Simulation summary

According to r²SCAN, a (11-20)-oriented surface of CuAl (R-3m, no. 166) (5.5 Å film) has a γ_surf of 1.30 J/m². According to r²SCAN, a (100)-oriented surface of AgCuIn4 (I422, no. 97) (6.8 Å film) has a γ_surf of 0.53 J/m².